Calculated properties

* La$_3$S$_4$ (I$\bar{4}$3d): BEEF-vdW unit cell dimension a 8.799 Å [lab value: a = 8.748 Å (Th3P4 type)]
* 3R-InSe: BLYP (remark: it relaxed far from the starting structure) unit cell dimension a 4.212 Å, unit cell dimension c 42.017 Å [lab value: a = 4, c = 24.946 Å (γ-3R, single crystal)]